DFT results

According to HSE06, LiBF4 (No. 63) has a calculated electronic band gap of 11.3 eV. At the HSE06 level, SbB3O6 (No. 5) shows a calculated electronic band gap of 5.3 eV. At the HSE06 level, PtI2 (No. 62) shows a calculated electronic band gap of 1.7 eV. According to HSE06, Hf5N4Se4 (P2/m) has a calculated electronic band gap of 1.0 eV.